{"compound": "Hf3B2", "space_group": "P4/mbm", "method": "DFT-r2SCAN", "unit-cell parameter a [Å]": 6.452, "lattice parameter c [Å]": 3.492, "ρ [g/cm3]": 12.73, "mean nearest-neighbor separation [Å]": 2.279}